{"compound": "potassium arsenite", "space_group": "Ama2", "method": "HSE06", "formation energy [eV per atom]": -1.5}
{"compound": "diiron nitride", "space_group": "Pnnm", "method": "r2SCAN", "formation energy [eV per atom]": 0.0, "measured": "Fe2N (phase not stated): formation enthalpy -3.8 kJ/mol (298 K)"}
{"compound": "Ti₆NiSbH", "space_group": "Pmm2", "method": "r2SCAN", "formation energy [eV per atom]": -0.3}
{"compound": "PtSiS", "space_group": "Pca2₁", "method": "HSE06", "formation energy [eV per atom]": -0.9}
{"compound": "Bi₂InO₄Br", "space_group": "P4/mmm", "method": "r2SCAN", "formation energy [eV per atom]": -1.5}
{"compound": "BiBO3", "space_group": "R3m", "method": "r2SCAN", "formation energy [eV per atom]": -1.9}
{"compound": "CsBa₂Nb₄N₈", "space_group": "I4/mmm", "method": "r2SCAN", "formation energy [eV per atom]": -1.1}
{"compound": "PTeI", "space_group": "R3m", "method": "HSE06+D3", "formation energy [eV per atom]": 0.1}
{"compound": "SrCaN", "space_group": "P-3m1", "method": "r2SCAN", "formation energy [eV per atom]": -0.8}
{"compound": "Ba₂TaN₃", "space_group": "C2/c", "method": "r2SCAN", "formation energy [eV per atom]": -1.3}
{"compound": "potassium carbodiimide", "space_group": "Cmc2₁", "method": "r2SCAN", "formation energy [eV per atom]": -0.6}
{"compound": "TiAlB4", "space_group": "Immm", "method": "r2SCAN", "formation energy [eV per atom]": -0.5}